DFT results

In2SeS (P-6m2, no. 187), ε_biax = +1.6% in the (0001) plane, all other strains zero / PBE+D3(BJ) / effective mass of electrons: 0.08 m_e